We ran r2SCAN+rVV10 on the etch step (*Sb)2GaF → the surface without it + GaF(g) (GaF leaving; once the site has reacted with 1 HF) on GaSb(110) at zero adsorbate coverage (1.58 nm² cell) (remark: it's only for a move to another site; the saddle may be that of another motion) and found that its Bader charge of the reacting Ga atom at the transition state is 0.88 e.